* SiH₃SiH₂SiH₂ adsorbate on the Si termination of hexagonal MoSi₂(10-11): rev-vdW-DF2 (remark: a bond is so stretched that an adsorbate may be little more than its pieces; some starts fell apart, so it may be short-lived) shortest silicon-silicon bond from adsorbate to surface 2.39 Å, minimum bond length from adsorbed-species silicon to surface molybdenum 2.58 Å, minimum bond length from adsorbed-species hydrogen to surface silicon 1.72 Å, minimum bond length from adsorbed-species hydrogen to surface molybdenum 1.94 Å, max. Si-H bond length (adsorbate) 1.64 Å, d_max(Si-Si) within the adsorbate 2.41 Å
* SiCl₂F adspecies on the Si termination of NiSi₂(111): rev-vdW-DF2 shortest silicon-silicon bond from adsorbate to surface 2.34 Å, d(F–Si) in the adsorbate 1.60 Å, d(Si–Cl) in the adsorbate 2.06 Å
* adsorbed SiH₂Cl on the Si termination of C49-TiSi₂(021) (indexed with a < c < b): rev-vdW-DF2 shortest silicon-silicon bond from adsorbate to surface 2.30 Å, minimum bond length from adsorbed-species silicon to surface titanium 2.88 Å, minimum bond length from adsorbed-species hydrogen to surface titanium 1.97 Å, max. Si-H bond length (adsorbate) 1.56 Å, d(Si–Cl) in the adsorbate 2.07 Å
* SiH₃SiH₂SiH₂ adsorbate on the Ni/Si-terminated NiSi(111) slab with a pre-existing Si adlayer of 2.6 atoms nm⁻², surface cell area 1.16 nm²: rev-vdW-DF2 shortest silicon-silicon bond from adsorbate to surface 2.35 Å, max. Si-H bond length (adsorbate) 1.50 Å, d_max(Si-Si) within the adsorbate 2.36 Å